Simulation summary

a C vacancy near the interface of SiO2 on the polar faces of 4H-SiC, 0.6 Å into the 4H-SiC from interface 2, the C face, (000-1), of 4H-SiC against SiO2, at a site bonded to 4 Si by DFT-HSE06 (remark: one site in one model; this method missed its lab check) => Et − Ev (0/-1), 4H-SiC 2.95 eV, depth of the 0/-1 charge transition level below the conduction band edge of 4H-SiC 0.18 eV, thermodynamic transition level ε(0/-1) relative to the valence band maximum of amorphous SiO2 5.31 eV, (0/-1) charge transition level below the CBM of amorphous SiO2 2.17 eV